First-principles data

The etch step (*O)2SiF2 + HF(g) + HF(g) → (*O)SiF3 + *OH + HF(g) (HF breaking the Si-O back bond, with a second HF as the proton's relay) on α-quartz SiO2(0001) with 9.7 geminal silanols per nm² (1.44 nm² cell) was studied in HSE06-D3(BJ)//r2SCAN+rVV10 (remark: not checked against measurements), where its total binding energy of the two co-adsorbed molecules before reaction (negative if bound) equals -1.10 eV, its overall reaction energy, separated reactants to separated products equals 0.09 eV, its minimum ΔE_rxn over the sites sampled (separated reactants → separated products) equals -0.27 eV and its final-state energy before desorption, relative to the separated reactants equals -0.23 eV.

The etch step *In + *PH + HF(g) + HF(g) → *In-F + *PH-H + HF(g) (HF splitting its H-F bond over In and PH, with a second HF as the proton's relay) on InP(100)-(2×2), ending in P dimers with one H each (1.39 nm² cell) was studied in ωB97M-V//r2SCAN+rVV10 (remark: not checked against measurements), where its total binding energy of the two co-adsorbed molecules before reaction (negative if bound) equals -0.91 eV, its overall reaction energy, separated reactants to separated products equals -0.58 eV, its final-state energy before desorption, relative to the separated reactants equals -1.06 eV and its energy to desorb the gaseous product equals 0.48 eV.